Simulation summary

r2SCAN+D3(BJ) predicts that Sc2H2IBr3 [P3m1] has a mean electron mass of 1.75 electron masses. HSE06 gives FrCs3Br4 [No. 65] a lowest optical phonon at the zone centre (negative if imaginary) of 24.53 cm⁻¹. HSE06 predicts that BaPtTlSn2 [No. 44] has a calculated band gap of 0.00 eV. r2SCAN+SOC predicts that Hf4Al2SiGe3 [Cm] has a density of states within about 0.4 eV of the Fermi level of 0.363 states/eV per atom and an energy of mixing from Hf2AlSi2 and Hf2AlGe2 in the Immm structure of 4.218 meV/atom. When TiO2 (I41/amd) is measured, the smallest direct gap is 3.5 eV (anatase). r2SCAN gives anatase TiO2 [No. 141] a calculated smallest direct gap of 2.876 eV. PBEsol predicts that W2Nb2Ge3Si5 [No. 99] (remark: without LO-TO splitting) has a top optical phonon of 363 cm⁻¹. MACE-MPA-0 (machine-learned potential) gives ZrTa2Ru6In3 [No. 65] an energy of formation of -0.34 eV per atom. vdW-DF2 gives Al2NP [No. 156] (remark: without LO-TO splitting) a top optical phonon of 595 cm⁻¹. r2SCAN+SOC predicts that HgTe [No. 216] (biaxially strained by -1.5% in the (001) plane) has an energy relative to the unstrained cell of 1.906 meV/atom and a mean in-plane stress, positive in tension of -0.584 GPa. LDA gives Cd3AlB8 [No. 191] a density of states within about 0.4 eV of the Fermi level of 0.186 states/eV per atom. PBEsol gives ScGa2 [P6/mmm] (remark: without LO-TO splitting) a top optical phonon of 250 cm⁻¹. PET-MAD-S 1.6 (machine-learned potential) predicts that Ge2BiSbTe5 [Cm] (remark: without LO-TO splitting) has a top optical phonon of 172 cm⁻¹.